First-principles data

1. tetragonal scandium selenide (Sc4Se5) in I4/m: r²SCAN net magnetization 0.00 Bohr magnetons per atom
2. tetragonal niobium vanadium telluride (Nb4VTe4) in I4/m: r²SCAN net magnetization 0.00 Bohr magnetons per atom
3. tetragonal intermetallic RaCaBi in I4/mmm: r²SCAN+rVV10 net magnetization 0.00 Bohr magnetons per atom
4. rhombohedral YBrF in R-3m: optB86b-vdW net magnetization 0.00 Bohr magnetons per atom
5. rock-salt NaBr in Fm-3m: r²SCAN+rVV10 net magnetization 0.00 Bohr magnetons per atom
6. orthorhombic rubidium cadmium antimonide (RbCdSb) in Pnma: HSE06+D3 net magnetization 0.00 Bohr magnetons per atom
7. tetragonal rubidium thallium iodide (RbTlI4) in I4mm: r²SCAN net magnetization 0.00 Bohr magnetons per atom
8. tetragonal intermetallic Mg5Ga3 in I4/mcm: r²SCAN net magnetization 0.00 Bohr magnetons per atom
9. orthorhombic ruthenium phosphide (Ru2P) in Pnma: r²SCAN net magnetization 0.00 Bohr magnetons per atom
10. hexagonal NiLaSbH2 in P6_3/mmc: r²SCAN net magnetization 0.00 Bohr magnetons per atom
11. laurionite-type PbOHI: r²SCAN+rVV10 net magnetization 0.00 Bohr magnetons per atom
12. trigonal AlMgAsTe in P3m1: r²SCAN+rVV10 net magnetization 0.00 Bohr magnetons per atom
13. cubic cesium gold oxide (Cs3AuO) in Pm-3m: r²SCAN+rVV10 net magnetization 0.00 Bohr magnetons per atom
14. NaAl5Ti2O12 in Pbam: r²SCAN net magnetization 0.00 Bohr magnetons per atom
15. cubic magnesium iridium germanide (MgIr2Ge) in Fm-3m: r²SCAN net magnetization 0.00 Bohr magnetons per atom
16. monoclinic beryllium phosphide (BeP) in C2/m: r²SCAN net magnetization 0.00 Bohr magnetons per atom